According to HSE03, ordered Sn₀.₇₅Ge₀.₂₅ [Fm3̄m, cubic] (remark: doubtful: the k-mesh, or the interpolation on it, may be too coarse) has a density of electronic states g(E) within roughly 0.2 eV on either side of the Fermi level of 0.568 states/eV per atom and an average band velocity magnitude at E_F of 12.66 10⁵ m/s. At the HSE level, Ti [Pm3̄n, cubic] shows a density of electronic states g(E) within roughly 0.2 eV on either side of the Fermi level of 0.498 states/eV per atom, a DOS spin polarization near E_F of -54.32 % and a largest on-site spin moment of 1.083 μB. At the GGA-PBEsol level, Fe₂BaC₂ [I4/mmm, tetragonal] ((001) in-plane biaxial strain of +1.5%) shows a density of electronic states g(E) within roughly 0.2 eV on either side of the Fermi level of 0.566 states/eV per atom, an E(ε) − E(0) of 6.759 meV/atom and an average of the two in-plane principal stresses (tension taken as positive) of 5.334 GPa. At the r²SCAN-L level, CsCl-type ZrRu shows a density of electronic states g(E) within roughly 0.2 eV on either side of the Fermi level of 0.298 states/eV per atom and an average band velocity magnitude at E_F of 6.682 10⁵ m/s. At the HSE level, Sn₂PtSrSi [I4mm, tetragonal] shows a density of electronic states g(E) within roughly 0.2 eV on either side of the Fermi level of 0.215 states/eV per atom, a shear modulus (VRH average) of 40.03 GPa, an E_Hill of 102.8 GPa, an elastic stiffness c11 of 127.7 GPa, an elastic stiffness c12 of 46.04 GPa and an elastic stiffness c13 of 59.12 GPa. According to SCAN, ScIn [P4/mmm, tetragonal] has a density of electronic states g(E) within roughly 0.2 eV on either side of the Fermi level of 0.867 states/eV per atom, an isotropically averaged Drude plasma energy of 3.741 eV, a basal-plane Drude plasma energy ħω_p of 3.628 eV, an ω_p ∥ c of 3.957 eV, a ρ_0λ averaged over transport directions of 16.49 10⁻¹⁶ Ω m² and a basal-plane resistivity scaling figure of merit (ρ_0λ) of 17.98 10⁻¹⁶ Ω m². According to r²SCAN, V₂WSiC₄ [P3m1, trigonal] has a density of electronic states g(E) within roughly 0.2 eV on either side of the Fermi level of 0.535 states/eV per atom. According to optB88-vdW, Rh₂Ta [Cmcm, orthorhombic] has a density of electronic states g(E) within roughly 0.2 eV on either side of the Fermi level of 0.680 states/eV per atom. At the HSE level, Sr2IrRhN2 [Pmmm] shows a density of electronic states g(E) within roughly 0.2 eV on either side of the Fermi level of 0.249 states/eV per atom. According to TASK, ordered CGe₀.₅Si₃.₅ [Imm2, orthorhombic] has a density of electronic states g(E) within roughly 0.2 eV on either side of the Fermi level of 0.035 states/eV per atom. According to HSE, Pd2Si3 [P63/mmc] (on the lattice of Ni2Si3) has a density of electronic states g(E) within roughly 0.2 eV on either side of the Fermi level of 0.181 states/eV per atom. At the r²SCAN level, Ga₂CuNiCo [P3m1, trigonal] shows a density of electronic states g(E) within roughly 0.2 eV on either side of the Fermi level of 0.595 states/eV per atom. At the r²SCAN+SOC level, RuBaN [P4₂/mmc, tetragonal] shows a density of electronic states g(E) within roughly 0.2 eV on either side of the Fermi level of 0.427 states/eV per atom. At the optB86b-vdW level, Zr2RuHg [P4/mmm] shows a density of electronic states g(E) within roughly 0.2 eV on either side of the Fermi level of 0.729 states/eV per atom and an average band velocity magnitude at E_F of 3.411 10⁵ m/s. According to DFT-LDA, V4WRu [Cmmm] (-3% biaxial strain in the (001) plane) has a density of electronic states g(E) within roughly 0.2 eV on either side of the Fermi level of 0.514 states/eV per atom. At the GGA-PBEsol level, Ta [Im-3m] (+6.75% shear strain between [110] and [001]) shows a density of electronic states g(E) within roughly 0.2 eV on either side of the Fermi level of 1.382 states/eV per atom, an average band velocity magnitude at E_F of 5.822 10⁵ m/s, an isotropically averaged Drude plasma energy of 9.096 eV, a ρ_0λ averaged over transport directions of 4.051 10⁻¹⁶ Ω m², an E(ε) − E(0) of 20.44 meV/atom and a shear stress τ of 5.023 GPa. When unstrained Ta (Im-3m) is measured, the plasma energy is 6.2 eV. At the HSE level, PdTiGe [P6̄2m, hexagonal] (+1% uniaxial deformation along [112̄0], cell otherwise fixed) shows a density of electronic states g(E) within roughly 0.2 eV on either side of the Fermi level of 0.215 states/eV per atom, an E(ε) − E(0) of 1.210 meV/atom and a uniaxial stress (+ tensile, − compressive) of 2.495 GPa. According to SCAN, NbHfK₂O₆ [Fm3̄m, cubic] has a density of electronic states g(E) within roughly 0.2 eV on either side of the Fermi level of 0.511 states/eV per atom. According to WC, Sc4C2SbTe [P-6m2] has a density of electronic states g(E) within roughly 0.2 eV on either side of the Fermi level of 0.320 states/eV per atom. According to r²SCAN, Al₃PtZr₂ [Cmmm, orthorhombic] has a density of electronic states g(E) within roughly 0.2 eV on either side of the Fermi level of 0.551 states/eV per atom. According to r²SCAN+rVV10, NbTi₂HfN₄ [Pmm2, orthorhombic] (constrained to the HfZr₂NbN₄ lattice) has a density of electronic states g(E) within roughly 0.2 eV on either side of the Fermi level of 0.490 states/eV per atom. At the HSE12s+SOC level, InZnPtBa [R3m, rhombohedral] (+1.5% uniaxial deformation along [0001], cell otherwise fixed) shows a density of electronic states g(E) within roughly 0.2 eV on either side of the Fermi level of 0.456 states/eV per atom and an average band velocity magnitude at E_F of 5.172 10⁵ m/s. According to OFR2, C15 Laves phase Pt₂Ba has a density of electronic states g(E) within roughly 0.2 eV on either side of the Fermi level of 0.548 states/eV per atom. According to HSE06+D3(BJ), Ta₂CSe₂ [R3̄m, rhombohedral] has a density of electronic states g(E) within roughly 0.2 eV on either side of the Fermi level of 0.174 states/eV per atom. At the PBEsol+SOC level, InZn₃LaSr [P3m1, trigonal] shows a density of electronic states g(E) within roughly 0.2 eV on either side of the Fermi level of 0.742 states/eV per atom. According to vdW-DF-cx, Ag2SnSb [R3m] has a density of electronic states g(E) within roughly 0.2 eV on either side of the Fermi level of 0.408 states/eV per atom and an average band velocity magnitude at E_F of 8.372 10⁵ m/s. According to WC, CuPdMgSi [F4̄3m, cubic] has a density of electronic states g(E) within roughly 0.2 eV on either side of the Fermi level of 0.266 states/eV per atom and an average band velocity magnitude at E_F of 9.612 10⁵ m/s. According to r²SCAN+rVV10, NiRu₃Mo₂ [P3m1, trigonal] (+0.75% [112̄0]/[11̄00] shear strain) has a density of electronic states g(E) within roughly 0.2 eV on either side of the Fermi level of 1.007 states/eV per atom, an E(ε) − E(0) of 0.201 meV/atom and a shear stress τ of 0.653 GPa. At the LDA (VWN) level, Ge₂Si₃C₃ [Pm, monoclinic] shows a density of electronic states g(E) within roughly 0.2 eV on either side of the Fermi level of 0.169 states/eV per atom. According to revTPSS, SrAuCuGe2 [I-4m2] has a density of electronic states g(E) within roughly 0.2 eV on either side of the Fermi level of 0.306 states/eV per atom. At the DFT-LDA level, Au₄V [I4/mmm, tetragonal] ((001) in-plane biaxial strain of +1.5%) shows a density of electronic states g(E) within roughly 0.2 eV on either side of the Fermi level of 0.626 states/eV per atom, an E(ε) − E(0) of 2.863 meV/atom and an average of the two in-plane principal stresses (tension taken as positive) of 2.196 GPa. At the HSE12s level, AgPtTi [I4mm, tetragonal] (constrained to the TiNiAg lattice) shows a density of electronic states g(E) within roughly 0.2 eV on either side of the Fermi level of 0.286 states/eV per atom and an average band velocity magnitude at E_F of 5.700 10⁵ m/s.